Computed values

SnSe with Cu impurities at 10^19 cm⁻³, grown at 500 °C under conditions corresponding to 0.5 on a scale from anion-poor (0) to anion-rich (1) by VASP (PBEsol) => common logarithm of the number of holes per cubic centimeter 19.11, thermal ionisation energy of the acceptor 0.000865 eV, log₁₀(solubility/cm⁻³) 18.76, supersaturation Δμ 0.0377 eV
InP, doped with 10^17.05 cm⁻³ Mg, grown at 800 °C with anion share 0.7 and 10^−4 bar of hydrogen, annealed at 600 °C by HSE (33% exact exchange) defect energies in mass action => common logarithm of the number of holes per cubic centimeter 17.03, log10 of the compensating charge density in cm⁻³ 14.27
beryllium-doped c-BN with a doping level of 10^18.78/cm³, grown in a hydrogen ambient at 10^0 bar (T_growth = 900 °C, anion share = 1) by our DFT code (r²SCAN) (remark: hydrogen from H2 or its compound with the anion, whichever gives it the lower chemical potential) => common logarithm of the number of holes per cubic centimeter 18.09, supersaturation Δμ 0.469 eV
ZnTe with Li impurities at 10^20.7 cm⁻³, grown at 900 °C under conditions corresponding to 1 on a scale from anion-poor (0) to anion-rich (1) by VASP (PBEsol with hybrid band edges) => common logarithm of the number of holes per cubic centimeter 18.72, log10 of the compensating charge density in cm⁻³ 19.94, log₁₀(solubility/cm⁻³) 20.90, supersaturation Δμ -0.0279 eV